r2SCAN+rVV10 run on BaCuSbF (No. 129) finished: E_form = -1.90 eV per atom
r²SCAN run on CsNa4Ba (No. 216) finished: E_form = 0.03 eV per atom
r2SCAN+rVV10 run on TiNb2 (No. 164) finished: E_form = 0.02 eV per atom
r2SCAN+rVV10 run on MgAlBiTe (No. 160) finished: E_form = -0.46 eV per atom